Computed values

With r2SCAN+rVV10 with HSE06 band edges, we obtain for a Fe-on-Sn substitution in chalcopyrite CdSnP₂ (I4̄2d) a no. of unpaired electrons for defect charge +1 of 1, a no. of unpaired electrons for defect charge 0 of 4 and a no. of unpaired electrons for defect charge -1 of 5.
Calculations on a Se monovacancy in orthorhombic Sb₂Se₃ (Wyckoff 4c, x = 0.21, y = 0.25, z = 0.31) with HSE (remark: further charges may be stable) yield a (0/+2) thermodynamic transition level above the valence band edge of 1.02 eV and a (0/+2) thermodynamic transition level below the conduction band edge of 0.42 eV.
Calculations on the (100) facet of LiGaCl₄ (P2₁/c) (Cl termination above GaCl, from the bulk band edges) with r²SCAN yield an E_vac − E_VBM of 8.82 eV.
With r2SCAN+rVV10, we obtain for the (101) surface of TlGaTe2 (I4/mcm) (ending in Te over TlGa) a γ_surf of 0.47 J/m².
With r²SCAN, we obtain for the (101) surface of CsSbClF3 (I-42m) (ending in half a plane of F over half a plane of F and F) an azimuthally averaged tensile surface stress of 0.0 N/m.
With r2SCAN+rVV10, we obtain for the (111) facet of B1 YSb (a half layer of Y termination above Sb) a work function of 2.31 eV.
Calculations on Ge vacancy in Bi12GeO20 (I23) with r2SCAN with HSE06 band edges yield a (−4/+1) thermodynamic transition level above the valence band edge of 1.35 eV and a (−4/+1) thermodynamic transition level below the conduction band edge of 2.27 eV.
Calculations on the C–C complex (C_Al–C_O) in alpha-Al₂O₃ with r²SCAN (remark: a level of C_Al–C_O may be missing) yield a binding energy ((C_Al-C_O)⁺³ formed from C_Al⁺¹ + C_O⁺², positive = bound) of 3.99 eV, a binding energy ((C_Al-C_O)⁰ formed from C_Al⁺¹ + C_O⁻¹, positive = bound) of 4.40 eV, a binding energy ((C_Al-C_O)⁻¹ formed from C_Al⁰ + C_O⁻¹, positive = bound) of 5.38 eV and a binding energy ((C_Al-C_O)⁻³ formed from C_Al⁻¹ + C_O⁻², positive = bound) of 4.72 eV.
With r²SCAN, we obtain for the (101) surface of CoIr3 (I4/mmm) (ending in half a plane of Co over Ir) a γ_surf of 2.96 J/m².
Calculations on an O monovacancy in Rb₂Li₂SiO₄ (P1̄) (2i Wyckoff site with reduced coordinates (0.23, 0.21, 0.9)) with DD-RSH-CAM (remark: further charges may be stable) yield a (+1/+2) thermodynamic transition level above the valence band edge of 4.51 eV, a (+1/+2) thermodynamic transition level below the conduction band edge of 3.72 eV, a (0/+1) thermodynamic transition level above the valence band edge of 4.79 eV and a (0/+1) thermodynamic transition level below the conduction band edge of 3.44 eV.
Calculations on the (100) facet of CsSeCN (Pnma) (Se termination above C (out of CsC), N, Cs (out of CsC) and Se, from the bulk band edges) with HSE yield an E_vac − E_VBM of 7.19 eV.
Calculations on Al vacancy in defect chalcopyrite CdAl2Te4 (I-4) (site 2b at 0 0 0.5) with r2SCAN+rVV10 with HSE06 band edges (remark: further charges may be stable) yield a zero-phonon line for electron capture in charge state -2 of 0.83 eV, a lattice reorganization energy λ (e⁻ capture, initial q = -2) of 0.24 eV, a mean phonon energy ħω for electron capture at q = -2 of 24 meV, a lower limit on the Huang–Rhys factor for electron capture by a center of charge -2 of 10.0, a classical barrier for nonradiative electron capture in the -2 charge state of 0.37 eV and an emission peak energy for radiative electron capture in charge state -2 of 0.59 eV.
Calculations on a small hole polaron in Tm₄O₄(BO₃)Cl (P2₁/c) with r²SCAN yield a stabilisation energy of the self-trapped state of 0.88 eV, an energy level above the valence band maximum of 2.43 eV and an energy cost of the lattice distortion of 1.55 eV.
Calculations on the (010) surface of Ge5Si11 (P1) (ending in Ge over Si and Ge, from the bulk band edges) with HSE yield an E_vac − E_VBM of 5.14 eV.
With r2SCAN with HSE06 band edges, we obtain for H at an interstitial site in KHfS₂F (P2₁/m) (defect formation energy minimized over growth conditions) an energy of formation for net charge +1 with the electron chemical potential at the VBM of -0.51 eV and an energy of formation for net charge -1 with the electron chemical potential at the VBM of 4.34 eV.
With r2SCAN with HSE06 band edges, we obtain for a Mn-on-Al substitution in orthorhombic AgAlO₂ (remark: further charges may be stable) a zero-phonon line (ZPL) for hole capture at q = 0 of 1.54 eV, a reorganization energy for hole capture by the q = 0 defect of 0.70 eV, a ⟨ħω⟩ (h⁺ capture, initial q = 0) of 57 meV, a lower-bound Huang-Rhys factor for capture of a hole by the defect with charge 0 of 12.3, a ΔE_b (classical, nonradiative hole capture, q = 0) of 0.26 eV and an emission peak energy for radiative hole capture in charge state 0 of 0.85 eV.